Simulation summary

compound & system & theory & remark & E$_B$ of occupied level 8 (numbered from the HOMO, degenerate levels grouped) [eV] & E$_B$ of occupied level 9 (numbered from the HOMO, degenerate levels grouped) [eV] & E$_B$ of occupied level 10 (numbered from the HOMO, degenerate levels grouped) [eV] & E$_B$ of occupied level 11 (numbered from the HOMO, degenerate levels grouped) [eV] & E$_B$ of occupied level 12 (numbered from the HOMO, degenerate levels grouped) [eV] & E$_B$ of occupied level 13 (numbered from the HOMO, degenerate levels grouped) [eV] \\
\hline
gaseous Zn(NMe2)2 & name: bis(dimethylamido)zinc & G0W0@ωB97X-D3(BJ)//ωB97X-D3(BJ) & not checked against measurements & 15.2 & 15.5 & 16.8 & 16.8 & 16.9 & 19.8 \\